DFT results

clean W(110), surface W atom (bonded to 10 W, and to N of the adsorbate; 0.1 Å above the adsorbate-free surface's top heavy atom) beside intact adsorbed NF3, 0.88 nm⁻² coverage by r²SCAN ΔSCF on r²SCAN+rVV10 geometries (remark: its lab check passed, but had no case like this; at best metastable, as a reacted form is lower) → W 4f7/2 BE (vs. EF, one-point calibration to experiment) 31.18 eV, ΔBE(W 4f7/2) vs. the substrate peak -0.21 eV, initial-state component of the W 4f7/2 binding energy shift with respect to the substrate line -0.06 eV, W 4f7/2 core-level shift from the substrate line (final-state part only) -0.15 eV
clean Ta(110), W atom (in F4W; bonded to 4 F, and to Ta of the surface) of reacted WF6 (split into F4W (on Ta) and 2 × F (on Ta)), 0.81 nm⁻² coverage by PBEsol ΔSCF on r²SCAN+rVV10 geometries (remark: its lab check passed, but had no case like this; its calibration, in a metal, may not carry over; other products may be lower; less sure for a transition metal in a compound) → W 4f7/2 BE (vs. EF, one-point calibration to experiment) 32.33 eV